First-principles data

crystal; symmetry; method; remark; electron effective mass [m₀]
Li2GeSe3; Cc; DFT-PBEsol; -; 0.33
ordered In0.2Al0.8P; R3m, #160; DFT-PBE; -; 0.35
Sr2HfTiO6; I4/m; DFT-PBEsol; doubtful; 0.77
O6 Pb1 Sr1 Ti2; Fm-3m, #225; RPBE; -; 0.67